{"formula": "La-Y-Al compound LaYAl6", "sg": "R3m, no. 160", "xc": "DFT (r2SCAN)", "La 5d projected DOS at the Fermi level (states/eV per La atom)": 0.37, "La 4f projected DOS at the Fermi level (states/eV per La atom)": 0.085, "Y 4d projected DOS at the Fermi level (states/eV per Y atom)": 0.47, "Al 3p projected DOS at the Fermi level (states/eV per Al atom)": 0.22}
{"formula": "Ta-V-W-Mo compound TaVWMo3", "sg": "P21/m, no. 11", "xc": "DFT (r2SCAN)", "resistivity–mean free path product along the worst axis [×10⁻¹⁶ Ω m²]": 10.0}
{"formula": "CrTi4Se8", "sg": "R-3m", "xc": "DFT (r2SCAN)", "V/N [Å³/atom]": 21.9}
{"formula": "ytterbium silver silicide YbAg2Si2", "sg": "I4/mmm, no. 139", "xc": "DFT (r2SCAN)", "imaginary dielectric function ε2 (interband only) at 3 eV": 9.9, "imaginary dielectric function ε2 (interband only) at 5 eV": 8.2}